According to r²SCAN, magnesium tungstate [#13] has an electron effective mass of 2.30 electron masses.
According to r²SCAN, Pt3Se8V2 [#55] has an electron effective mass of 1.50 electron masses.
According to r2SCAN+U, F3GaV [#221] has an electron effective mass of 0.52 electron masses.
According to r2SCAN+rVV10, Au2GeS4Sr [#23] has an electron effective mass of 0.32 electron masses.
At the r2SCAN+rVV10 level, GeLuTe3 [#162] shows an electron effective mass of 0.50 electron masses.
According to r2SCAN+U+rVV10, Br6CoMnRb2 [#2] has an electron effective mass of 1.60 electron masses.
At the r²SCAN level, CaMgN3Ta [#11] shows an electron effective mass of 0.51 electron masses.
At the r2SCAN+U level, ZnMn2O4 [I41/a] shows an electron effective mass of 1.40 electron masses.
At the r2SCAN+rVV10 level, Cs2PoBr6 [Fm-3m] shows an electron effective mass of 0.44 electron masses.
According to r²SCAN, Mg2Si2AsP3 [C2] has an electron effective mass of 0.36 electron masses.
At the r2SCAN+rVV10 level, AsCdCs [#129] shows an electron effective mass of 0.25 electron masses.
According to r2SCAN+U, Li6NiO4 [#59] has an electron effective mass of 7.90 electron masses.
According to r2SCAN+rVV10, FNRa2 [#166] has an electron effective mass of 0.54 electron masses.
According to r2SCAN+U, CrO3V [#1] has an electron effective mass of 13.00 electron masses.
At the r²SCAN level, O28S8SiSr2 [#14] shows an electron effective mass of 0.78 electron masses.
At the r2SCAN+rVV10 level, BiPm3S8Tl4 [#166] shows an electron effective mass of 0.42 electron masses.
At the r²SCAN level, AgAlHg2S4 [#121] shows an electron effective mass of 0.15 electron masses.
At the r²SCAN level, HfO5Y2 [#62] shows an electron effective mass of 0.83 electron masses.
According to r²SCAN, BBaF10P [#189] has an electron effective mass of 0.66 electron masses.
According to r2SCAN+rVV10, C8H10N6O2 [#14] has an electron effective mass of 19.00 electron masses.
According to r2SCAN+rVV10, Cs3YU2Te6 [C2/m] has an electron effective mass of 0.41 electron masses.
At the r²SCAN level, HgS4Zn3 [#215] shows an electron effective mass of 0.17 electron masses.
According to r²SCAN, xenotime yttrium phosphate [#141] has an electron effective mass of 1.80 electron masses.
According to r2SCAN+rVV10, Br6NaRb2Sc [#225] has an electron effective mass of 3.40 electron masses.